{"compound": "Pnma molybdenum trioxide (100) with a C2/c Bi2Se3O10(100) overlayer", "method": "r2SCAN+rVV10 with HSE06 band edges", "valence band offset E_v(Bi2Se3O10) − E_v(MoO3) [eV]": 0.273, "conduction band offset E_c(Bi2Se3O10) − E_c(MoO3) [eV]": 1.76}
{"compound": "F-43m silver iodide (100) grown on I4/mmm Na4OI2(001)", "method": "r2SCAN+rVV10", "work of interfacial separation [J m⁻²]": 0.313, "shortest nearest-neighbor distance across the interface [angstrom]": 2.96, "interface dipole potential step ΔV [eV]": 0.674}
{"compound": "F-43m ZnTe(110) on Pm-3m RbGeI3(110)", "method": "r2SCAN+rVV10", "work of interfacial separation [J m⁻²]": 0.231, "shortest nearest-neighbor distance across the interface [angstrom]": 2.94, "interface dipole potential step ΔV [eV]": 0.551}
{"compound": "Pm-3m TmAu(100)/F-43m silver iodide (110) interface", "method": "r2SCAN+rVV10 with HSE06 band edges", "remark": "this method failed a lab check: a barrier's change between two metals on one substrate; 4f levels left out", "Schottky barrier Φ_n [eV]": 0.715, "Schottky barrier Φ_p [eV]": 1.56}
{"compound": "F-43m ScNiSb(110) grown on Pm-3m barium zirconate (110)", "method": "r2SCAN+rVV10", "work of interfacial separation [J m⁻²]": 2.09, "shortest nearest-neighbor distance across the interface [angstrom]": 1.95, "interface dipole potential step ΔV [eV]": 0.793}
{"compound": "Im-3m tantalum(110) grown on Ia-3 scandium oxide (110), coincidence cell 2", "method": "r2SCAN+rVV10", "remark": "this method failed a lab check: work of separation", "work of interfacial separation [J m⁻²]": 1.85}
{"compound": "I4/mmm tungsten disilicide (001) grown on Pmn21 Cu2MgSiSe4(010)", "method": "r2SCAN+rVV10", "remark": "this method failed a lab check: work of separation", "work of interfacial separation [J m⁻²]": 1.03}
{"compound": "Hf3Pd2In3", "space_group": "P-62m, hexagonal", "method": "the RPA on formation and cohesion (on r2SCAN's orbitals)", "cohesive energy E_coh from ACFDT-RPA [eV/atom]": 4.67}
{"compound": "P-6m2 NbN(10-11) on I41/amd NbBO4(100)", "method": "r2SCAN+rVV10", "shortest nearest-neighbor distance across the interface [angstrom]": 2.02, "interface dipole potential step ΔV [eV]": -1.40}
{"compound": "Pnma diniobium carbide (100) grown on Immm Na2PtO2(011)", "method": "r2SCAN+rVV10", "remark": "this method failed a lab check: work of separation", "work of interfacial separation [J m⁻²]": 2.36}
{"compound": "P63/mmc Hf3Al3C5(0001) on Pnma YScO3(001)", "method": "r2SCAN+rVV10", "shortest nearest-neighbor distance across the interface [angstrom]": 1.77, "interface dipole potential step ΔV [eV]": 1.37}
{"compound": "I4/mmm indium(001)/F-43m aluminum phosphide (110) interface", "method": "r2SCAN+rVV10 with HSE06 band edges", "remark": "this method failed a lab check: a barrier's change between two metals on one substrate", "Schottky barrier Φ_n [eV]": 0.819, "Schottky barrier Φ_p [eV]": 1.45}
{"compound": "I-42m copper tungsten sulfide (001) grown on P63mc zinc oxide (11-20)", "method": "r2SCAN+rVV10", "work of interfacial separation [J m⁻²]": 0.548, "shortest nearest-neighbor distance across the interface [angstrom]": 2.55, "interface dipole potential step ΔV [eV]": -1.02}
{"compound": "film of MoNb on amorphous alumina", "method": "r2SCAN with HSE06 band edges", "remark": "a learned potential made the glass; doubtful", "Schottky barrier Φ_p [eV]": 4.40}
{"compound": "R-3m RbTmO2(0001) on Fm-3m SrSe(100)", "method": "r2SCAN+rVV10", "work of interfacial separation [J m⁻²]": 0.161, "shortest nearest-neighbor distance across the interface [angstrom]": 3.76, "interface dipole potential step ΔV [eV]": -0.421}
{"compound": "Fm-3m Au(111) on I4/mmm Sr2ZnN2(001), fit 3", "method": "r2SCAN+rVV10 with HSE06 band edges", "remark": "this method failed a lab check: a barrier's change between two metals on one substrate", "Schottky barrier Φ_n [eV]": 1.27, "Schottky barrier Φ_p [eV]": 0.351}
{"compound": "Fm-3m calcium telluride (100) grown on F-43m indium antimonide (100), coincidence cell 2", "method": "r2SCAN+rVV10", "work of interfacial separation [J m⁻²]": 0.704, "shortest nearest-neighbor distance across the interface [angstrom]": 3.19, "interface dipole potential step ΔV [eV]": -0.856}
{"compound": "R-3m PtCoO2(01-12) on P63/mmc InGaO3(11-20)", "method": "r2SCAN+rVV10 with HSE06 band edges", "remark": "this method failed a lab check: a barrier's change between two metals on one substrate", "Schottky barrier Φ_n [eV]": 0.718, "Schottky barrier Φ_p [eV]": 2.58}
{"compound": "I4/mmm neodymium oxytelluride (101) with a Fm-3m barium oxide (100) overlayer, coincidence cell 2", "method": "r2SCAN+rVV10 with HSE06 band edges", "remark": "4f levels left out", "valence band offset E_v(BaO) − E_v(Nd2O2Te) [eV]": -1.47, "conduction band offset E_c(BaO) − E_c(Nd2O2Te) [eV]": -0.418}
{"compound": "R3m Sb2TeSe2(0001) with an I-42m Zr3GeO8(001) overlayer", "method": "r2SCAN+rVV10 with HSE06 band edges", "valence band offset E_v(Zr3GeO8) − E_v(Sb2TeSe2) [eV]": -3.53, "conduction band offset E_c(Zr3GeO8) − E_c(Sb2TeSe2) [eV]": 1.68}
{"compound": "Fm-3m yttrium antimonide (100) grown on R-3m PtCoO2(0001), coincidence cell 2", "method": "r2SCAN+rVV10", "work of interfacial separation [J m⁻²]": 3.91, "shortest nearest-neighbor distance across the interface [angstrom]": 2.53, "contact potential across the interface [eV]": -1.22}
{"compound": "tungsten ditelluride/zirconium disulfide van der Waals heterostructure", "method": "HSE06 with r2SCAN's spin-orbit shift", "remark": "unreliable, as it has next to no gap", "calculated energy gap of ZrS2 [eV]": 1.98, "calculated energy gap of WTe2 [eV]": 1.14}
{"compound": "indium oxychloride/cadmium iodide van der Waals heterostructure", "method": "r2SCAN+rVV10", "E_b [meV/Å²]": 8.31, "interlayer separation [angstrom]": 3.56, "potential step due to the interface dipole [eV]": -0.0115}
{"compound": "iridium(001)/corundum-type alumina(01−12) interface", "method": "r2SCAN+rVV10", "remark": "this method failed a lab check: a work of adhesion's change between two substrates", "work of separation (WoS) [J m⁻²]": 1.91, "metal–substrate work of adhesion W_a (not exceeding 2σ_metal) [J m⁻²]": 1.91, "contact angle [degrees]": 118}
{"compound": "niobium on top of SiGe(110)", "method": "r2SCAN with HSE06 band edges", "remark": "this method failed a lab check: a barrier's change between two contacts on one III–V crystal; this method failed a lab check: a barrier's change between two nitrides or other such compounds on Si or Ge", "Schottky barrier Φ_n [eV]": 0.732, "Schottky barrier Φ_p [eV]": 0.302}
{"compound": "I-42d copper indium diselenide (101) with a Fm-3m potassium sulfide (110) overlayer", "method": "r2SCAN+rVV10 with HSE06 band edges", "valence band offset E_v(K2S) − E_v(CuInSe2) [eV]": -1.30, "conduction band offset E_c(K2S) − E_c(CuInSe2) [eV]": 1.31}
{"compound": "P42/mnm magnesium fluoride (110) with a R3c silver thioarsenite (11-20) overlayer", "method": "r2SCAN+rVV10 with HSE06 band edges", "valence band offset E_v(Ag3AsS3) − E_v(MgF2) [eV]": 5.56, "conduction band offset E_c(Ag3AsS3) − E_c(MgF2) [eV]": -2.29}
{"compound": "GaSb/In0.375Ga0.625Sb on In0.375Ga0.625Sb(110)", "method": "HSE06 + spin-orbit coupling", "conduction band offset E_c(In0.375Ga0.625Sb) − E_c(GaSb) [eV]": 0.0598, "valence band offset E_v(GaSb) − E_v(In0.375Ga0.625Sb) [eV]": 0.0610, "calculated energy gap of GaSb [eV]": 0.139, "calculated energy gap of In0.375Ga0.625Sb [eV]": 0.260}
{"compound": "Fm-3m silver(100) grown on R-3m NaScO2(10-14)", "method": "r2SCAN+rVV10", "remark": "this method failed a lab check: work of separation", "work of interfacial separation [J m⁻²]": 0.659}
{"compound": "Fd-3m SrPd2(111) grown on P21/c molybdenum dioxide (010)", "method": "r2SCAN+rVV10", "work of interfacial separation [J m⁻²]": 1.85, "shortest nearest-neighbor distance across the interface [angstrom]": 2.11, "contact potential across the interface [eV]": -3.25}
{"compound": "gallium nitride/AlxGa1−xN (x = 0.4375) (substrate: GaN(0001))", "method": "HSE06 + spin-orbit coupling", "conduction band offset E_c(Al0.4375Ga0.5625N) − E_c(GaN) [eV]": 0.490, "calculated energy gap of GaN [eV]": 3.22, "calculated energy gap of Al0.4375Ga0.5625N [eV]": 4.00}
{"compound": "two-layer Pd2SbTe2", "method": "r2SCAN+rVV10", "out-of-plane interlayer force constant per unit area [GPa/nm]": 116, "tangential interface stiffness (K_t) [GPa/nm]": 52.8, "spacing between the closest atomic planes of the two layers [angstrom]": 2.47}